At the r2SCAN+rVV10 level, a surface O atom (bonded to 2 Hf, and to Zr of the adsorbate; 0.5 Å below the adsorbate-free surface's top heavy atom; one of 2 alike) beside the adsorbed product of the step O-H* + ZrCp(NMe2)3 → O-Zr(C5H5)(NMe2)2* + HNMe2 on hydroxylated monoclinic HfO2(001), with 7.6 bridging OH per nm² (coverage 0.95 per nm²) (remark: the product may have lower forms) shows a smallest bonded O–Hf distance of 2.08 Å, a d_max(O–Hf) of 2.15 Å and an oxygen–zirconium bond distance to the adsorbate of 2.15 Å.